DFT results

Al4PtRuNi2 in #166; r2SCAN meta-GGA; average Bader volume of Ni 15.1 Å^3; average Bader volume of Ru 25.0 Å^3; average Bader volume of Pt 26.6 Å^3; average Bader volume of Al 5.3 Å^3